Formula, Space group, System, Method, Remark, Result
BaP2O4H4, Ccce, "chlorine on the oxygen site (ClO), 1 of 16 replaced", rVV10, -, total spin moment per cell 1 μB; maximum site-projected spin moment 0.153 μB
Al5P3Sb2, Imm2, "neutral aluminum antisite on the phosphorus site (AlP) (site 2 of 2), supercell size: 50 atoms", DD-r²SCANH, doubtful, total spin moment per cell 2 μB
cubic BaSnO3, Pm-3m, "Cr substituting for Sn, 1 in 8", PBEsol, -, total spin moment per cell 2 μB; maximum site-projected spin moment 1.762 μB
Ag2CdSnSSe3, Cm, "iron on the tin site (FeSn), 1 of 4 replaced", r²SCAN+rVV10, -, total spin moment per cell 4.027 μB; maximum site-projected spin moment 3.550 μB
M-type yttrium orthotantalate, -, "manganese on the tantalum site (MnTa), 1 of 4 replaced", MS1, -, total spin moment per cell 1.999 μB; maximum site-projected spin moment 1.649 μB
Cs5Br3I2, C2/m, "neutral iodine self-interstitial (I_i), supercell size: 30 atoms", PBEsol, -, total spin moment per cell 1 μB; maximum site-projected spin moment 0.417 μB
TiSnS3Se, -, "neutral vacancy on the selenium sublattice (VSe) (next to 2 Sn and 1 Ti) in a sheet, supercell size: 36 atoms", r2SCAN, -, total spin moment per cell 2 μB; maximum site-projected spin moment 0.482 μB
full-Heusler Co2FeAl, -, "antimony on the iron site (SbFe), 1 of 8 replaced", optB88-vdW, -, total spin moment per cell 36.76 μB; maximum site-projected spin moment 2.740 μB